Simulation summary

vacuum-separated ZrO2 (011) slab containing 8 cation planes and constructed from the non-centrosymmetric orthorhombic structure (space group Pca2_1), P ∥ c, 1 NH3(ads) per face, 38 Å² cell; one-shot HSE06 on r²SCAN+rVV10 orbitals and geometries (remark: not checked against measurements; it may have no barrier to the lower form; sensitive to the arrangement of H; only metastable; the k-mesh can miss a band edge); E_vac − E_CBM(bulk) at the positive polar face 0.72 eV; electron affinity from the bulk CBM at the negative polar surface 2.66 eV
vacuum-separated HfO2 (101) slab containing 6 cation planes and constructed from the non-centrosymmetric orthorhombic structure (space group Pca2_1), c as polar axis, F⁻ bound to the positive polar surface and F on O sites of the negative one, areal density 1 per 36 Å² each; one-shot HSE06 on r²SCAN+rVV10 orbitals and geometries (remark: not checked against measurements; the k-mesh can miss a band edge); E_vac − E_CBM(bulk) at the positive polar face 1.93 eV; electron affinity from the bulk CBM at the negative polar surface 2.34 eV
free-standing wz-ZnO(10-10) (bulk space group P6_3mc, thickness of 6 cation layers), 2×1 cell, with 1 × (O replaced by 2 Cl) on each face per 34 Å² cell; r²SCAN+rVV10 (remark: not checked against measurements; the k-mesh can miss a band edge); E_vac − E_CBM(bulk) averaged over both faces 5.96 eV
slab model of the monoclinic Hf0.5Zr0.5O2 (010) surface (P21/c, free-standing, 3 cation layers), Hf and Zr ordered on alternating planes, unpassivated; r²SCAN+rVV10 (remark: not checked against measurements; it may have no barrier to the lower form; only metastable; the k-mesh can miss a band edge); electron affinity χ referenced to the bulk CBM on the side with the higher vacuum level 3.60 eV; electron affinity from the bulk CBM at the surface with the lower vacuum level 3.24 eV
free-standing (0001) film of 9 cation layers cut from layered hexagonal (P63/mmc) AlN, indices based on a 3.3 × 3.3 × 4.1 Å unit cell, bare surfaces; r²SCAN+rVV10 (remark: not checked against measurements; the k-mesh can miss a band edge); E_vac − E_CBM(bulk) averaged over both faces 0.98 eV
a free-standing (001) film of 6 cation layers cut from anatase (I41/amd) TiO2, 2×2 cell, with 3 HF taken up on each face per 57 Å² cell; one-shot HSE06 on r²SCAN+rVV10 orbitals and geometries (remark: not checked against measurements; sensitive to the arrangement of H; one-shot gaps come out too wide in this compound; the k-mesh can miss a band edge); electron affinity averaged over both surfaces 4.38 eV; theoretical band gap E_g (counting any surface states) 4.11 eV